DFT results

We ran r²SCAN-L on a cadmium-on-silicon substitution in Y$_5$Si$_3$ [P6$_3$/mcm] (16.7% Cd doping) and found that its density of states N(E) averaged over approximately E$_F$ ± 0.4 eV is 0.743 states/eV per atom.
When an aluminum-on-indium substitution in In$_3$Se$_4$ [P-43m] (8.33% Al doping) is calculated with GGA-PBEsol (remark: doubtful), the density of states N(E) averaged over approximately E$_F$ ± 0.4 eV is 0.371 states/eV per atom.
We ran HISS on a neutral zirconium-on-magnesium antisite (next to 5 Au, 4 Mg and 4 Zr) in Mg$_3$ZrAu$_2$ [Pmc2$_1$] (cell size N$_{atoms}$ = 24) and found that its density of states N(E) averaged over approximately E$_F$ ± 0.4 eV is 0.435 states/eV per atom.
We ran GGA-PBEsol on a neutral hydrogen interstitial in RuPt$_4$ [I4/m] (cell size N$_{atoms}$ = 30) and found that its density of states N(E) averaged over approximately E$_F$ ± 0.4 eV is 1.286 states/eV per atom.
We ran HSE06 hybrid DFT on Mo$_3$Ga$_4$ [Immm] and found that its density of states N(E) averaged over approximately E$_F$ ± 0.4 eV is 0.397 states/eV per atom.
When NbIr3 [Pm-3m] is calculated with HISS, the density of states N(E) averaged over approximately E$_F$ ± 0.4 eV is 0.219 states/eV per atom.
When a silver-on-ruthenium substitution in MgLaRu$_2$Ge$_2$ [P4mm] (sublattice concentration 1/8) is calculated with HSEsol, the density of states N(E) averaged over approximately E$_F$ ± 0.4 eV is 0.356 states/eV per atom.
We ran MS0 on a nitrogen-on-carbon substitution in YPt$_2$B$_2$C [I4/mmm] (11.1% N doping) and found that its density of states N(E) averaged over approximately E$_F$ ± 0.4 eV is 0.277 states/eV per atom.
When a neutral Se vacancy (site 8 of 8) in TaWMo2Se8 [Cm] (24-atom cell) is calculated with r²SCAN+rVV10, the density of states N(E) averaged over approximately E$_F$ ± 0.4 eV is 0.183 states/eV per atom.
When a neutral missing indium atom (next to 2 As and 2 N) in In$_2$Al$_2$NAs$_3$ [Amm2] (cell size N$_{atoms}$ = 32) is calculated with DFT-LDA, the density of states N(E) averaged over approximately E$_F$ ± 0.4 eV is 0.337 states/eV per atom.
When a neutral missing barium atom (site 2 of 2) in Ba$_8$Sb$_5$Te [I-4] (cell size N$_{atoms}$ = 28) is calculated with HSEsol, the density of states N(E) averaged over approximately E$_F$ ± 0.4 eV is 0.684 states/eV per atom.
We ran r2SCAN meta-GGA on a neutral missing aluminum atom (next to 6 Al and 5 Pt) in Pt$_4$Cu$_2$Al$_9$ [P-1] (cell size N$_{atoms}$ = 30) and found that its density of states N(E) averaged over approximately E$_F$ ± 0.4 eV is 0.229 states/eV per atom.
When Bi substituting for Te (site 3 of 4) in HfSnTe4 [P3m1] (1 in 16) is calculated with rVV10, the density of states N(E) averaged over approximately E$_F$ ± 0.4 eV is 0.450 states/eV per atom.
We ran v2-sregTM on Y2Rh3Au [R-3m] and found that its density of states N(E) averaged over approximately E$_F$ ± 0.4 eV is 0.794 states/eV per atom.
When a tantalum-on-molybdenum substitution (next to 3 Mo, 1 Ti and 12 V) in TiV$_8$Mo$_3$ [P3m1] (sublattice concentration 1/9) is calculated with r²SCAN+SOC, the density of states N(E) averaged over approximately E$_F$ ± 0.4 eV is 0.751 states/eV per atom.
We ran GGA-PBEsol on a neutral Ag vacancy (site 5 of 6) in Ag9In4 [P-43m] (52-atom cell) and found that its density of states N(E) averaged over approximately E$_F$ ± 0.4 eV is 0.226 states/eV per atom.